Simulation summary

| Formula | Symmetry | Method | Remark | ΔE_mix vs. P63/mmc WIr3 and P63/mmc WRh3 [meV/atom] |
|---|---|---|---|---|
| IrRh2W | No. 63 | optB88-vdW | doubtful: it includes the strain energy of another functional's geometry | -2.006 |